{"compound": "β-phase Ga2O3 (C2/m) at a doping level of 3.2×10²¹ cm⁻³ (P substituting for 8.33% of the Ga atoms)", "system": "neutral dopant in a periodic supercell, site coordinated by 4 O, undoped r2SCAN lattice parameters, C_s site symmetry, without SOC", "method": "LAK on r²SCAN geometries", "remark": "not checked against measurements; another form is close in energy, and other methods may prefer it", "calculated centroid of the lowest in-gap impurity band above the VBM [eV]": 0.07, "calculated bottom of the lowest impurity band in the gap, above the valence band edge [eV]": 0.01, "calculated top of the lowest impurity band in the band gap, measured from the valence band maximum [eV]": 0.11, "electron filling of the lowest impurity band in the bandgap [%]": 100, "PDOS weight on P of the lowest in-gap impurity state [%]": 1, "phosphorus-neighbour weight of the lowest impurity band in the gap [%]": 56}